DFT results

| formula | case | functional | remark | result |
|---|---|---|---|---|
| bare Ta(110) | surface Ta atom (bonded to H and 10 Ta, and to 2 Si of the adsorbate; 0.1 Å above the adsorbate-free surface's top heavy atom) beside reacted Si2H6 (split into H2Si2 (on Ta) and 4 × H (on Ta)), coverage 0.81 per nm² | RPBE ΔSCF on r²SCAN+rVV10 geometries | its lab check passed, but had no case like this; other products may be lower | core-level Ta 4f7/2 binding energy (from the Fermi level, calibrated to one measured line) 21.92 eV; core-level Ta 4f7/2 binding-energy shift (relative to the substrate's own line) 0.36 eV |
| TaN(100) (cubic, clean, distorted) | surface Ta atom (bonded to 5 N, and to I of the adsorbate; 0.6 Å below the adsorbate-free surface's top heavy atom; one of 2 alike) beside reacted HI (split into I (on Ta) and H (on Ta)), coverage = 0.65/nm2 | r²SCAN ΔSCF on r²SCAN+rVV10 geometries | its lab check passed, but had no case like this; the thin slab distorts; the surface is metastable, as it has a lower form; the slab is probably too thin, so it may be 0.4 eV off; its calibration, in a metal, may not carry over; other products may be lower | core-level Ta 4f7/2 binding energy (from the Fermi level, calibrated to one measured line) 23.81 eV |